Simulation summary

hybrid organosilica glass (SiCOH) with CH2 substituted for one in four bridging oxygens (simulation cell Si32C16O48H32), reaction Si-C + NH3 → Si-NH2 + H-C of one molecule with one Si-C bond, at one 1.84 Å bond picked for a low product, with the attacked Si bonded to 3 O and 1 C, and the leaving C to 2 H and 2 Si at angles of 106°, 111° and 117° to the bond, in the product by r²SCAN+rVV10 (remark: the glass is a bond-switching model) -> Bader charge on Si at the site of attack 3.22 e, partial charge (Bader) on the leaving C -0.81 e, partial charge (Bader) on the molecule's N -1.61 e, QTAIM charge of the transferred H atom 0.06 e
aluminum nitride (AlN), vacancy–Y complex (V_{Al}–Y_{Al}), net spin 1 μB at charge -2 and 0 μB at charge -3, in a metastable form at charge -3 by r²SCAN (remark: such values missed their lab check) -> E_rel (q = -2, from the q = -3 geometry) 0.83 eV, Huang–Rhys factor on the q = -2 potential energy surface, starting from the q = -3 structure 15, energy of the effective phonon mode at charge -2, 1D configuration coordinate for the -2/-3 transition 46 meV, E_rel (q = -3, from the q = -2 geometry) 0.85 eV, Huang–Rhys factor on the q = -3 potential energy surface, starting from the q = -2 structure 18, energy of the effective phonon mode at charge -3, 1D configuration coordinate for the -2/-3 transition 39 meV